Calculated properties

We ran r²SCAN on Ga2Al3As4Sb (R3m) (remark: doubtful: it includes the strain energy of another functional's geometry) and found that its enthalpy of formation is -0.47 eV/atom.
When the orthorhombic MgO₄Zn₃(0 1 0) surface (Amm2, orthorhombic) (4.0 Å thick layer) is calculated with WC, the WF is 5.63 eV.
We ran GGA-PBEsol on monoclinic hafnium titanate (HfTiO₄) (C2/m, monoclinic) and found that its volume is 12.6 Å3/atom.
When monoclinic O₄SiSn (C2, monoclinic) is calculated with revPBE, the electron effective mass m* is 0.68 mₑ.
We ran DFT-LDA on As(Al)⁰ (site 2 of 4) in rhombohedral Al₄As₅B (R3m, rhombohedral) (supercell size: 40 atoms) and found that its calculated energy of the lowest unoccupied state relative to the highest occupied state is 0.000 eV.
When orthorhombic C₃HfV₂ (Immm, orthorhombic) is calculated with PET-OMat-S (machine-learned potential), the enthalpy of formation is -0.54 eV/atom.
We ran SevenNet-0 (machine-learned potential) on a neutral F interstitial in SnSi5 (I-4m2) (30-atom cell, Si-rich) and found that its E_form is -1.65 eV.
When the (100) surface of Ti6CN5 (C2/m) (9.0 Å film) is calculated with GGA-PBEsol, the density of states N(E) averaged over approximately EF ± 0.2 eV is 0.410 states/eV per atom.
When Sn4S6TeSe (R3m) is calculated with GGA-PBE, the polycrystalline shear modulus in the Voigt-Reuss-Hill approximation is 21.58 GPa, the Young's modulus E in the Hill approximation is 53.59 GPa, the highest zone-center phonon frequency of the computed cell is 286.3 cm-1, the Hill-averaged Poisson ratio is 0.242, the speed of sound (longitudinal, polycrystalline) is 3.736 km/s and the polycrystalline transverse sound velocity is 2.180 km/s.
When the (110) surface of Ru2PtCoAl2 (P4mm) (4.1 Å film) is calculated with r²SCAN (remark: doubtful), the WF is 4.86 eV.
When Sn5GeC6 (P31m) is calculated with PET-OMAD-S+D3(BJ) (machine-learned potential), the polycrystalline shear modulus in the Voigt-Reuss-Hill approximation is 89.66 GPa, the Young's modulus E in the Hill approximation is 221.4 GPa, the highest zone-center phonon frequency of the computed cell is 682.5 cm-1, the ΔH_mix relative to SnC (P63mc) and GeC (P63mc) is 13.97 meV atom⁻¹, the Hill-averaged Poisson ratio is 0.235 and the Vickers hardness predicted by an empirical model is 13.54 GPa.
When the hexagonal Pt₂Si₃(0001) surface (P6₃/mmc, hexagonal) (6.0 Å thick layer) is calculated with GGA-PBEsol, the WF is 4.28 eV.